Simulation summary

[rev-vdW-DF2] hexagonal Al2B2N3P (P-6m2): atomic volume = 15.2 Å^3/atom
[BLYP] trigonal MgPb3Zn2Te6 (P3m1): atomic volume = 41.4 Å^3/atom
[vdW-DF-cx] trigonal Sr3SiSe (P3m1): atomic volume = 33.5 Å^3/atom
[PET-OMat-S+D3(BJ) (machine-learned potential)] monoclinic LaScBr4Cl2 (Pm), +0.75% uniaxial strain along [001]: atomic volume = 28.7 Å^3/atom